According to PBEsol, the neutral oxygen vacancy in magnesium aluminum oxide spinel (Fd-3m, #227) (μ_O at the O-rich limit) has a formation energy of 6.69 eV. At the r2SCAN level, intermetallic Zr5In7Ga5Sn3 (F222, #22) shows a formation energy of -0.38 eV per atom. According to r2SCAN, K2C2O4·H2O (C2/c) has a hole self-trapping energy of 1.34 eV and a depth of the self-trapped hole's level of 3.36 eV. At the r2SCAN level, the molybdenum nitride Mo8N7 (P-6m2, #187) (spin-restricted) shows a volume of 10.5 Å³ per atom. At the r2SCAN, against HSE06's band edges level, fluorine in an interstitial position in beryllium silicon nitride (Pca21, #29) shows a defect's donor level, below the conduction-band bottom of 4.34 eV, a defect's deepest level, from the nearer band edge of 2.41 eV and a defect's acceptor level, above the valence-band top of 2.41 eV. At the PBEsol level, Al1 O21 Si6 Y5 (C2, #5) shows a shear modulus of 59 GPa and a Young's modulus of 156 GPa. At the r2SCAN level, the (3-1-21) surface of K7LiPb8O12 (R3) (remark: may be polar) shows a surface energy of 0.49 J/m². According to r2SCAN+rVV10, LiLa3GeS7 (P63) has a bulk modulus of 67 GPa. At the HSE06 level, Ge1 Lu3 O24 V7 W1 (P1, #1) shows a net magnetic moment of 0.00 μB per atom. According to r2SCAN+U, a neutral Si vacancy in NaCa3Mn4HSi8O23 (P1) has a change of the net moment by a vacancy of 0.00 μB. At the r2SCAN+rVV10 level, a (111) slab of magnesium cobalt gallium germanide MgCo2Ga4Ge (P2, #3) (spin-restricted) shows a surface energy of 1.23 J/m². According to r2SCAN, the lanthanum germanide La3Ge5 (P-62c, #190) has a resistivity times mean free path of 40.9 10⁻¹⁶ Ω m², a resistivity times mean free path, along the best axis of 30.2 10⁻¹⁶ Ω m², a resistivity times mean free path, along the worst axis of 137.8 10⁻¹⁶ Ω m² and a spin polarisation of the current, negative for the minority spin of 0.00 %. At the r2SCAN level, the (010) surface of Zn2OH(OH) (Pmn21) shows an ionization potential of 5.25 eV. According to HSE06, the strontium magnesium bismuth iodide SrMgBiI (P-3m1, #164) has a calculated least direct gap of 1.94 eV and a calculated band gap with spin-orbit coupling of 1.26 eV. According to r2SCAN, the calcium copper vanadium oxide CaCu5V2O12 (Pn-3, #201) has a largest atomic moment of 0.83 μB, a magnetisation of 0.06 T, a size of the spin polarisation at Fermi level of 100 % and a lead of parallel spins over the best other order of -43 meV per magnetic atom. At the r2SCAN, from the Fermi surface level, intermetallic MnNi3 (P63/mmc, #194) shows a mean plasma frequency of 5.38 eV. At the r2SCAN+U, at the ground state's structure level, the rubidium gadolinium scandium oxide Rb5Gd2Sc3O10 (Cmcm, #63) shows an estimated depth of Ce³⁺'s 5d level below the conduction band of 0.30 eV. According to r2SCANh, Ge1 Lu3 Nb3 O16 W1 (P1, #1) has a net magnetic moment of 0.00 μB per atom. According to r2SCAN+rVV10, the sodium silver scandium oxide NaAgSc2O4 (P63/mmc, #194) has a mean electron effective mass of 4.04 electron masses. At the r2SCAN level, perovskite BiRhO3 shows a net magnetic moment of 0.00 μB per atom. According to r2SCAN, the tungsten ruthenium platinum carbide W9Ru2PtC8 (P-6m2, #187) has a bulk modulus of 363 GPa. According to r2SCAN+U, Cr1 Ge1 O6 Sb1 (P42nm, #102) has a calculated least direct gap of 2.62 eV. At the HSEsol level, the scandium tungsten nitride Sc2WN4 (Pnma, #62) shows a formation energy of -1.40 eV per atom. According to r2SCAN, the (001) surface of RbMgBi (P4/nmm) has a surface energy of 0.11 J/m².